Simulation summary

crystal, space group, theory, result
La3ZrZn4, P4/mmm, r2SCAN, La-5d N(EF) per eV per La atom 1.38; La-4f N(EF) per eV per La atom 0.16; Zr-4d N(EF) per eV per Zr atom 0.77; Zn-3d N(EF) per eV per Zn atom 0.015
NbMnAl2, "P4/mmm, tetragonal", r2SCAN, magnetic polarization J 0.59 T; spin polarization P at the Fermi energy -29 %
Rh4Sn3Bi, "Pm, monoclinic", r2SCAN, formation enthalpy -0.4 eV atom⁻¹
TaSeS2, "Pnma, orthorhombic", r2SCAN, mean imaginary part of the interband dielectric function from 800 to 2500 nm 8.3
Mn6CoRh, P4/mmm, r2SCAN, electric field gradient Vzz at Co 1.04 ×10²¹ V/m²; Co quadrupolar asymmetry parameter ηQ 0.00; magnitude of e²qQ/h at the Co site 10.6 MHz; highest ν_NQR(Co) 2.27 MHz; electric field gradient Vzz at Rh -1.18 ×10²¹ V/m²; Rh quadrupolar asymmetry parameter ηQ 0.00
Rb3In2Bi3, "Cmcm, orthorhombic", r2SCAN+rVV10, Bi 6s-band center vs. EF (occupied states) -10.60 eV; Bi 6p electron count per atom (filled states) 3.8; Bi 6p-band center vs. EF (occupied states) -1.92 eV
Eu3Co2In15, P4/mbm, r2SCAN, net magnetization 0.0 Bohr magnetons per atom
C14H12Br2CdN4S2, P-1, r2SCAN+rVV10, average Bader volume of Cd 18.4 Å3; average Bader volume of C 10.4 Å3; average Bader volume of N 16.9 Å3; average Bader volume of H 5.1 Å3; average Bader volume of S 29.1 Å3; average Bader volume of Br 38.8 Å3